amorphous mixed oxide of indium, gallium and zinc in the atomic proportions 2:2:1, O atom (bonded to 2 In and 2 Ga at 1.88 to 2.40 Å), no defects, quench #4; LAK on r2SCAN geometries (remark: such values missed their lab check; a learned potential made the glass; the sign means little, as η is near 1); nuclear quadrupole coupling constant C_Q of ¹⁷O -1.28 MHz
a-InGaZnO$_{4}$, O atom (bonded to 3 In at 2.05 to 2.13 Å), no defects, quench #6; r2SCAN with semicore states (remark: such values missed their lab check; a learned potential made the glass); nuclear quadrupole coupling constant C_Q of ¹⁷O 4.41 MHz
amorphous mixed oxide of indium, gallium and zinc in the atomic proportions 2:3:1, O atom (bonded to 3 In and 1 Zn; 3.15 Å from the defect) at an O vacancy (charge 0; the missing O was bonded to 2 In, 1 Ga and 1 Zn; nearest metals Ga at 1.6 Å, In at 1.7 Å, Zn at 2.1 Å, In at 2.5 Å and In at 3.5 Å); DFT (r2SCAN) (remark: such values missed their lab check; a learned potential made the glass); nuclear quadrupole coupling constant C_Q of ¹⁷O 2.42 MHz; electric-field-gradient (EFG) asymmetry η 0.47
amorphous mixed oxide of indium, gallium and zinc in the atomic proportions 1:1:2, O atom (bonded to 1 In, 1 Ga and 1 Zn; 2.75 Å from the defect) at an O vacancy holding two H (charge +2; as one H on metal and a hydroxyl; the missing O was bonded to 1 In, 1 Ga and 2 Zn; nearest metals In at 2.0 Å, Zn at 2.2 Å, Zn at 2.4 Å, Ga at 2.6 Å and Zn at 3.5 Å); LAK on r2SCAN geometries (remark: such values missed their lab check; a learned potential made the glass; includes a lasting rearrangement of the glass; the sign means little, as η is near 1); nuclear quadrupole coupling constant C_Q of ¹⁷O -3.10 MHz
amorphous mixed oxide of indium, gallium and zinc in the atomic proportions 10:1:1, O atom (bonded to 4 In at 2.15 to 2.38 Å), no defects, quench #2; HSE06 on r2SCAN geometries (remark: such values missed their lab check; a learned potential made the glass); nuclear quadrupole coupling constant C_Q of ¹⁷O 2.90 MHz
amorphous mixed oxide of indium, gallium and zinc in the atomic proportions 3:1:1, O atom (bonded to 1 In, 1 Ga and 1 Zn; to 2 In and 1 Zn without the defect; 3.74 Å from the defect) at an O vacancy holding two H (charge +2; as one H on metal and a hydroxyl; the missing O was bonded to 1 In and 3 Zn; nearest metals In at 2.0 Å, Zn at 2.1 Å, Zn at 2.3 Å, Zn at 2.8 Å and Zn at 3.1 Å); DFT (r2SCAN) (remark: such values missed their lab check; a learned potential made the glass); nuclear quadrupole coupling constant C_Q of ¹⁷O -4.25 MHz; electric-field-gradient (EFG) asymmetry η 0.61
amorphous In-Ga-Zn oxide (In:Ga:Zn = 1:3:2), O atom (bonded to 3 Ga at 1.85 to 1.92 Å), defect-free, quenched sample 1; r2SCAN with semicore states (remark: such values missed their lab check; a learned potential made the glass); nuclear quadrupole coupling constant C_Q of ¹⁷O 5.44 MHz
amorphous In-Ga-Zn oxide (In:Ga:Zn = 4:2:3), O atom (bonded to 2 In and 1 Ga; 2.50 Å from the defect) at interstitial H (charge +1; as a hydroxyl; nearest metals Zn at 2.5 Å, In at 2.6 Å, Ga at 2.6 Å, In at 3.3 Å and Ga at 3.4 Å); HSE06 on r2SCAN geometries (remark: such values missed their lab check; a learned potential made the glass; includes a lasting rearrangement of the glass); nuclear quadrupole coupling constant C_Q of ¹⁷O 5.06 MHz
amorphous mixed oxide of indium, gallium and zinc in the atomic proportions 5:1:6, O atom (bonded to 2 In and 2 Zn; 3.18 Å from the defect) at an O vacancy holding one H (charge +1; as H on metal; the missing O was bonded to 1 In, 1 Ga and 2 Zn; nearest metals Zn at 1.9 Å, In at 2.0 Å, Ga at 2.9 Å, Zn at 3.5 Å and Zn at 3.6 Å); LAK on r2SCAN geometries (remark: such values missed their lab check; a learned potential made the glass; includes a lasting rearrangement of the glass; the sign means little, as η is near 1); nuclear quadrupole coupling constant C_Q of ¹⁷O -1.40 MHz
non-crystalline In-Zn oxide of metal composition In:Zn = 5:1, O atom (bonded to 4 In at 2.15 to 2.24 Å), no defects, quench #1; HSE06 on r2SCAN geometries (remark: such values missed their lab check; a learned potential made the glass); nuclear quadrupole coupling constant C_Q of ¹⁷O 3.12 MHz
amorphous In-Ga-Zn oxide (In:Ga:Zn = 2:1:2), O atom (bonded to 3 In and 1 Zn; 2.61 Å from the defect) at an O vacancy holding one H (charge -1; as H on metal; the missing O was bonded to 3 In and 1 Ga; nearest metals Ga at 1.6 Å, In at 2.2 Å, In at 2.4 Å, In at 2.5 Å and Ga at 3.4 Å); DFT (r2SCAN) (remark: such values missed their lab check; a learned potential made the glass; the structure isn't a minimum in HSE06; it may ionize in a larger cell; metals trap two of the electrons, and in HSE06 such forms are almost never as stable as charge +1); nuclear quadrupole coupling constant C_Q of ¹⁷O -1.52 MHz; electric-field-gradient (EFG) asymmetry η 0.67
amorphous In-Zn oxide (In:Zn = 1:1), O atom (bonded to 3 In and 1 Zn; 2.63 Å from the defect) at interstitial H (charge -1; as H on metal; nearest metals In at 1.8 Å, Zn at 1.9 Å, In at 2.5 Å, In at 2.8 Å and Zn at 2.8 Å); LAK on r2SCAN geometries (remark: such values missed their lab check; a learned potential made the glass; usually not the lowest form at this charge); nuclear quadrupole coupling constant C_Q of ¹⁷O -1.84 MHz